Calculated properties

| Compound | Symmetry | Case | Functional | Result |
|---|---|---|---|---|
| ordered Cs₀.₈Rb₀.₂Au | No. 87 | - | r2SCAN meta-GGA | volume 46.9 Å^3/atom |
| Mg₂CoO₄ | No. 91 | double counting: following, bands: pbesol, kelvin: 600 | PBEsol+DMFT at 600 K, paramagnetic | calculated energy gap of the paramagnetic state from dynamical mean-field theory 0.4 eV; largest long-lived local moment of the paramagnet along a single axis from dynamical mean-field theory 1.03 Bohr magnetons; largest unscreened (instantaneous) local moment along one axis within DMFT 1.56 Bohr magnetons |